Computed values

| formula | space group | experimental value | theory | result |
|---|---|---|---|---|
| BaAgInP2 | C2/m | - | r²SCAN+rVV10 | hole effective mass along [010] 0.24 mₑ; hole effective mass at 4 degrees from the direction perpendicular to the ab plane 1.2 mₑ; mh* (4° from a) 3.0 mₑ |
| Ba14 Cu2 In4 N7 | P2/m, #10 | - | r²SCAN+rVV10 | 5p orbital population per In atom (occupied states) 2.5; occupied In 5p band centre relative to EF -1.41 eV; 2p orbital population per N atom (occupied states) 4.7; occupied N 2p band centre relative to EF -1.66 eV |
| Au2GeTe | R-3m | - | r2SCAN meta-GGA | interband contribution to ε2 at 3 eV 10; interband contribution to ε2 at 5 eV 5.0 |
| Cu2 In1 S3 | Cc, #9 | - | r2SCAN meta-GGA | compression modulus 78 GPa |
| Cr3 Mn1 O8 | Cmc2_1, #36 | - | r²SCAN+U | Curie transition temperature 241 K; magnetic transition temperature from mean-field theory (MFT) 374 K; TCW 350 K; magnon band width 155 meV; stiffness constant D in the magnon dispersion E = Dq² 118 meV Å²; micromagnetic exchange constant 3.4 pJ/m |
| Au2 Hf1 Te3 | C2/m, #12 | - | r²SCAN+rVV10 | volume per atom 27 Å³/atom |
| Ba4 N4 Ti1 | P-1, #2 | - | r2SCAN meta-GGA | B/G 3.23; P-wave velocity VP 3.77 km/s; transverse sound velocity 1.76 km/s; Debye velocity 1.99 km/s; Debye characteristic temperature 214 K; κph,min 0.53 W/(m K) |
| Be2 H8 La1 Na1 | P-3, #147 | - | r2SCAN meta-GGA | 5d orbital population per La atom (occupied states) 1.6; occupied La 5d band centre relative to the VBM -1.86 eV; 4f orbital population per La atom (occupied states) 0.2; occupied La 4f band centre relative to the VBM -0.51 eV; 1s orbital population per H atom (occupied states) 1.1; occupied H 1s band centre relative to the VBM -1.64 eV |
| Am2 C3 N6 | C2/m, #12 | - | r2SCAN meta-GGA | magnetization M 1.1 Bohr magnetons per atom |
| HfNiRhIn | F-43m | - | r2SCAN meta-GGA | second-order elastic constant C11 215 GPa; second-order elastic constant C12 152 GPa; second-order elastic constant C44 82.1 GPa |
| Ti5MnRu4 | P4/mmm | - | r²SCAN+SOC | magnetocrystalline anisotropy constant -0.11 MJ/m³; magnetocrystalline anisotropy (MCA) -0.098 meV per magnetic atom |
| S4 Zr5 | I4/m, #87 | - | r2SCAN meta-GGA | reflectivity (450 nm) 42 %; reflectivity (550 nm) 44 %; reflectivity (633 nm) 49 %; reflectivity (650 nm) 50 % |
| In3 Zn1 | Pnma, #62 | - | r2SCAN meta-GGA | interband contribution to ε2 at 0.5 eV 194; interband contribution to ε2 at 0.75 eV 112; interband contribution to ε2 at 1 eV 70; interband contribution to ε2 at 1.25 eV 58; interband contribution to ε2 at 1.5 eV 38; interband contribution to ε2 at 2 eV 17 |
| Cr1 Mo2 V1 | F-43m, #216 | - | r2SCAN meta-GGA | interband contribution to ε2 at 3 eV 31; interband contribution to ε2 at 5 eV 15 |
| AcRuOsSi2 | I-4m2 | - | r2SCAN meta-GGA | Os–Si nearest-neighbor distance 2.38 Å; Ru–Si nearest-neighbor distance 2.38 Å; Ac–Ru nearest-neighbor distance 3.37 Å |
| SiSe2 | I4/mcm | SiSe2 (phase not stated): band gap 2.4 eV | r2SCAN meta-GGA | Eg (r2SCAN, no SOC) 1.94 eV |